r2SCAN predicts that MgRh4Al3 (space group No. 229) has an average volume per atom of 13.5 Å^3/atom.
rev-vdW-DF2 predicts that K2NaZn3P3 (space group No. 189) has a calculated bandgap of 0.72 eV.
LDA gives Zr7Sn (space group P4/mmm) a magnetization M of 0.00 μB per atom.
r2SCAN gives SrCe2N3 (space group No. 164) a calculated bandgap of 0.00 eV.
r2SCAN gives Pb2Bi (space group No. 139) a ΔHf of 0.07 eV atom⁻¹.
r²SCAN+D4 gives Ti2O3(C2O4) (space group No. 12) an average volume per atom of 11.6 Å^3/atom.
r²SCAN+D4 gives Zr2Te3 (space group No. 160) (remark: the magnetic order is undecided) a maximum atomic magnetic moment μ_max of 0.39 Bohr magnetons, a Js of 0.13 T, an abs(P(EF)) of 34 % and an energy gain of the FM state over the most stable alternative spin configuration of 1 meV per magnetic atom.
r2SCAN predicts that CsBi2F7 (space group No. 166) has an average volume per atom of 18.5 Å^3/atom.